compound; case; functional; remark; result
Rh_i in amorphous Y2Si2O7; in charge state +2, EF = (E_VBM + E_CBM)/2, averaged over the most favourable site per cell; r2SCAN+rVV10 on r2SCAN geometries; "not checked against measurements; a learned potential made the glass"; "solution energy (against bulk Rh) 2.80 eV; solution energy (against a free Rh atom) -2.98 eV"
Ga dangling bond (backed by three N) with added NH2 near the interface of HfO2 on GaN(0001); Ga-face GaN(0001)/HfO2, interface no. 1, 0.7 Å on the GaN side; HISS; "one site in one model; shallow levels aren't counted; a lower structure may be missing; the passivant also bonds to other atoms; its depth differs with its charge"; "stable charge with the Fermi level at the VBM of GaN 2 e; stable charge with the Fermi level at the CBM of GaN 0.00 e"